Simulation summary

When Na2HOBr (space group P21/m) is calculated with DFT-PBEsol, the ε(0) is 7.4.
Experiment gives ZrO2 (phase not stated) a static permittivity of 25. When ZrO2 (zirconium(IV) oxide) (space group C2/m) is calculated with DFT-PBEsol, the ε(0) is 16.5.
We ran DFT-r2SCAN on Al2O6SiZn (space group R3) and found that its ε(0) is 11.7.
We ran DFT-r2SCAN on BrCaNSr (space group R-3m) and found that its ε(0) is 13.2.
When Be3HgS2Se2 (space group Pmm2) (+1.6% biaxial strain in the (001) plane, other dimensions held) is calculated with DFT-PBEsol, the ε(0) is 13.3.
When SrCdOSe (space group P63mc) is calculated with DFT-PBEsol, the ε(0) is 11.5.
When InLaTe2 (space group R3m) (+2% uniaxial strain along [11-20], other dimensions held) is calculated with DFT-r2SCAN, the ε(0) is 30.0.
Measurements on AlPO4 (phase not stated) find a static permittivity of 3 (microwave dielectric ceramic). We ran DFT-r2SCAN on AlPO4 (aluminium orthophosphate) (space group P2/c) and found that its ε(0) is 11.3.
When CdMg2Se4Zn (space group Amm2) is calculated with DFT-PBEsol, the ε(0) is 8.9.
When Ag3TaSSe3 (space group R3m) (-2.25% biaxial strain in the (0001) plane, other dimensions held) is calculated with DFT-PBEsol, the ε(0) is 6.2.
When AlAs3Ga2 (space group Cmc2_1) is calculated with DFT-PBEsol (remark: doubtful), the ε(0) is 13.6.
We ran DFT-PBEsol on CdK2S4Sn (space group I-42m) and found that its ε(0) is 9.3.
We ran DFT-r2SCAN on AsB4GaP3Sb (space group P1) and found that its ε(0) is 10.7.
When BeLi2Br4 (space group I-42m) is calculated with DFT-PBEsol, the ε(0) is 4.8.
When F6PdTl2 (space group Fm-3m) (-1.5% uniaxial strain along [110]) is calculated with DFT-r2SCAN, the ε(0) is 12.3.
When InNaSe2 (space group I-42d) is calculated with DFT-r2SCAN, the ε(0) is 7.9.